{"compound": "Cs2La2OSe3", "space_group": "P3m1", "method": "DFT-r2SCAN", "remark": "doubtful: the cell is unstable against strain in DFT", "elastic tensor component C11 [GPa]": -173.8, "elastic tensor component C12 [GPa]": 273.3, "elastic tensor component C13 [GPa]": 21.11, "elastic tensor component C33 [GPa]": 68.25, "elastic tensor component C44 [GPa]": 14.03}
{"compound": "La4Ni8CuAgSb6", "space_group": "I-42m", "method": "DFT-PBEsol", "mean density of states in a window of roughly ±0.4 eV centred on EF [states/eV per atom]": 0.566}
{"compound": "TaIrNi2", "space_group": "P4/mmm", "system": "on the lattice of TaCoNi2", "method": "r2SCAN+SOC", "mean density of states in a window of roughly ±0.2 eV centred on EF [states/eV per atom]": 0.253, "largest on-site spin moment [μ_B]": 0.002}
{"compound": "W2ReTe4Se2", "space_group": "P3m1", "method": "DFT-HSE06", "remark": "doubtful", "spin polarization near EF [%]": 31.27, "largest on-site spin moment [μ_B]": 0.455}
{"compound": "Mg2ZnO3", "space_group": "I4/mmm", "system": "-0.5% biaxial strain in the (100) plane", "method": "DFT-PBEsol", "E_strain [meV per atom]": 0.627, "average in-plane stress (tensile positive) [GPa]": -1.832}
{"compound": "Zr2RuSi3", "space_group": "P63/mmc", "method": "SevenNet-0 (machine-learned potential)", "remark": "without LO-TO splitting", "top zone-centre optical mode [cm⁻¹]": 315}
{"compound": "Pb3ZnSe2Te2", "space_group": "R-3m", "method": "GFN1-xTB (tight binding)", "compression modulus [GPa]": 73}
{"compound": "Au2AlBSe4", "space_group": "I-4", "method": "r2SCAN0", "calculated electronic band gap [eV]": 2.26}
{"compound": "GeSe2", "space_group": "P-3m1", "method": "MS2", "mean density of states in a window of roughly ±0.2 eV centred on EF [states/eV per atom]": 0.176, "⟨vF⟩ [10⁵ m/s]": 2.691}
{"compound": "InI", "space_group": "Fm-3m", "method": "DFT-HSE06", "calculated electronic band gap [eV]": 1.84}
{"compound": "HgGa2S2Se2", "space_group": "P1", "method": "SevenNet-l3i5 (machine-learned potential)", "remark": "without LO-TO splitting", "top zone-centre optical mode [cm⁻¹]": 322}
{"compound": "CdHgZn2Te4", "space_group": "Pm", "system": "-2.4% biaxial strain in the (001) plane", "method": "TASK", "calculated smallest direct gap [eV]": 1.438}
{"compound": "Zr2CrMnCo2", "space_group": "Cmcm", "system": "+3% biaxial strain in the (100) plane, other dimensions held", "method": "HSEsol", "calculated electronic band gap [eV]": 0.00}
{"compound": "Fr2NiH4", "space_group": "I4/mmm", "system": "on the lattice of Fr2PtH4", "method": "r2SCAN+rVV10", "calculated electronic band gap [eV]": 1.03}
{"compound": "FeIn3", "space_group": "P42/mnm", "method": "DFT-HSE06", "remark": "doubtful: a missing or small moment may come from starting with too little spin, or none", "volume [Å³ per atom]": 20.6}
{"compound": "Fe2PtAl3", "space_group": "P4/mmm", "system": "-2% uniaxial strain along [100]", "method": "SOGGA", "net spin moment [μB per atom]": 0.09}